Simulation summary

Calculations on Co_4/TiN(100) (clean surface) (most stable configuration found, no reaction with the surface) with RPBE (remark: the same calculation in r2SCAN+rVV10 missed its lab check) yield a binding energy per atom against isolated adatoms (positive if bound) of 0.98 eV, an energy to detach one atom as an isolated adatom of 1.59 eV, an energy per atom relative to the bulk metal of 1.51 eV, a binding energy per atom against free atoms (positive if bound) of 2.84 eV and an energy to split into adsorbed clusters of 2 and 2 atoms of 1.38 eV.
With HSE06 ΔSCF on r²SCAN+rVV10 geometries, we obtain for a Cl atom (bonded to B) of intact adsorbed BCl3 on α-cristobalite SiO2(101) with 4.9 single silanols per nm² (coverage 0.61 per nm²) (remark: not checked against measurements) a core-level Cl 2p3/2 binding-energy shift (relative to Cl bonded to B in gaseous BCl3) of -2.10 eV.
With HSE06 on r²SCAN+rVV10 geometries, we obtain for an unsupported 4-cation-layer (100) slab cleaved from ferroelectric o-Hf0.5Zr0.5O2 (Pca21) (polar axis along c, alternating Hf and Zr planes, clean surfaces) (remark: not checked against measurements) an energy of the crystal that it was cut from relative to the bulk monoclinic (P21/c) phase of 66.5 meV per cation.
With optB88-vdW//rev-vdW-DF2, we obtain for the reaction Mo(CH2CHCH2)Cp(CO)2* + O* → Mo(CH2CHCH)Cp(CO)2* + OH* on Mo(110) (remark: this method puts whole depositions too far uphill) a reaction energy (each species adsorbed separately) of -0.02 eV.
With r²SCAN+rVV10//rev-vdW-DF2, we obtain for the reaction Ir(C2H5)F5* → Ir(C2H4)F5* + H* on Ir(111) (remark: this method puts whole depositions too far uphill) a reaction energy (each species adsorbed separately) of -0.40 eV.
Calculations on an O atom (bonded to 1 In, 1 Ga and 1 Zn; 3.89 Å from the defect) at an O vacancy holding two H (charge 0; as two H on metals; the missing O was bonded to 1 In and 3 Zn; nearest metals Zn at 1.9 Å, In at 2.0 Å, Zn at 2.1 Å, Zn at 2.9 Å and Zn at 3.1 Å) in InGaZnO4 (amorphous, low density, 4.75 g/cm³) with HSE06 on r²SCAN geometries (remark: such values missed their lab check; a learned potential made the glass) yield a quadrupole coupling C_Q of ¹⁷O of 4.26 MHz.
Calculations on the gas-phase reaction RuF6 → RuF5 + F with a collision-limit estimate on ωB97M-V//PBE0-D3(BJ) (remark: not checked against measurements) yield a log10 of an upper bound on the high-pressure rate constant in s⁻¹ (200 °C) of 0.9, a log10 of an upper bound on the high-pressure rate constant in s⁻¹ (300 °C) of 3.7 and a log10 of an upper bound on the high-pressure rate constant in s⁻¹ (400 °C) of 5.8.
Calculations on the gas-phase dissociative electron attachment e⁻ + InMe2(NH2) → InMe2 + NH2⁻ with B2GP-PLYP-D3(BJ)//ωB97X-D3(BJ) (remark: not checked against measurements) yield a thermochemical threshold energy at 0 K of 2.60 eV.